At the r2SCAN level, VFeCu (space group Cmcm) shows a lightness (L*) of 77, a CIELAB a* (+ red, − green) of 1, a color parameter b* of 1 and a chroma C* of 1.